Compound	Case	Method	Remark	Adsorption energy of the intact molecule, negative when bound [eV]
hydroxyl-covered wurtzite ZnO(0001) (bridging OH coverage 5.6 nm⁻²)	bis(ethylcyclopentadienyl)ruthenium adsorbed on a full inhibitor layer of (dimethylamino)trimethylsilane (bound by SiMe3(NMe2) + H* → SiC3H9* + C2H7N; 2.8 per nm²), 1.44 nm² cell	optB88-vdW//r2SCAN+rVV10	not checked against measurements; the polar slab has an unscreened field	-0.67
amorphous SiO2 film surface with an areal OH density of 4.1/nm²	MoO2Cl2 adsorbed on a full inhibitor layer of phenylphosphonic acid (bound by PhPO3H2 + OH* → PC6H6O3* + H2O; 3.4 per nm²), less one molecule per cell,, 1.45 nm² cell	rev-vdW-DF2//r2SCAN+rVV10	not checked against measurements; one patch of a glass that a learned potential made; the slab has a lower form	-1.17
bare Cu(111)	RuO4 adsorbed on a full inhibitor layer of octylphosphonic acid (bound by OctPO3H2 → PC8H18O3* + ½ H2; 5.4 per nm²), 1.48 nm² cell	rev-vdW-DF2//r2SCAN+rVV10	not checked against measurements	-0.32
clean TiN (100) facet	H2 adsorbed on a full inhibitor layer of octylphosphonic acid (bound by OctPO3H2 → PC8H18O3* + ½ H2; 5.0 per nm²), 1.78 nm² cell	RPBE//r2SCAN+rVV10	r2SCAN+rVV10 missed its lab check on layers' densities and losses	0.43
hydroxylated hexagonal La2O3(0001), with 10.0 OH per nm²	bis(ethylcyclopentadienyl)ruthenium adsorbed on a full inhibitor layer of butanethiol (bound by BuSH + OH* → C4H9S* + H2O; 5.8 per nm²), 1.20 nm² cell	r2SCAN+rVV10	not checked against measurements; crowded by its periodic images; the slab has a lower form; the surface has many forms, and lower ones may exist	-0.58
pristine Mo(110)	MoF6 adsorbed on a full inhibitor layer of pyridine (bound by pyridine → C5H4N* + ½ H2; 4.6 per nm²), 1.54 nm² cell	optB88-vdW//r2SCAN+rVV10	not checked against measurements; the adsorbed precursor is ionized, so this holds only at about one per cell	-2.28
Si0.5Ge0.5(100), with OH on each dimer's Si and H on its Ge, on alternate sides of the row	tetrakis(dimethylamido)hafnium adsorbed, 1.22 nm² cell	HSE06-D3(BJ)//r2SCAN+rVV10	not checked against measurements; one random arrangement of the alloy	-1.15
hydroxylated rutile SnO2(110) surface, terminal OH density 4.7 nm⁻² and bridging OH density 4.7 nm⁻²	bis(ethylcyclopentadienyl)ruthenium adsorbed on a full inhibitor layer of (dimethylamino)trimethylsilane (bound by SiMe3(NMe2) + H* → SiC3H9* + C2H7N; 2.3 per nm²), 1.29 nm² cell	HSE06-D3(BJ)//r2SCAN+rVV10	not checked against measurements; sensitive to the slab's thickness	-0.57
bare Ru(0001)	tris(acetylacetonato)ruthenium adsorbed on a full inhibitor layer of bis(dimethylamino)dimethylsilane (bound by SiMe2(NMe2)2 → SiC6H17N2* + ½ H2; 1.9 per nm²), less one molecule per cell,, 1.57 nm² cell	rev-vdW-DF2//r2SCAN+rVV10	not checked against measurements; it binds more strongly between the inhibitors	-1.19
amorphous HfO2 with 6.7 OH per nm²	bis(cyclopentadienyl)dihydridomolybdenum adsorbed, 1.19 nm² cell	ωB97M-V//r2SCAN+rVV10	not checked against measurements; one patch of a glass that a learned potential made	-1.53
dimerized Si(100)-(2×1) slab bearing one OH per dimer along one side of the row and one H per dimer along the other	tricarbonyl(trimethylenemethane)ruthenium adsorbed, 1.18 nm² cell	r2SCAN+rVV10	not checked against measurements	-0.56
amorphous Al2O3 film surface with an areal OH density of 7.2/nm²	(cyclopentadienyl)indium adsorbed on a full inhibitor layer of (dimethylamino)trimethylsilane (bound by SiMe3(NMe2) + H* → SiC3H9* + C2H7N; 2.7 per nm²), 1.11 nm² cell	ωB97M-V//r2SCAN+rVV10	not checked against measurements; one patch of a glass that a learned potential made; the slab has a lower form	-0.74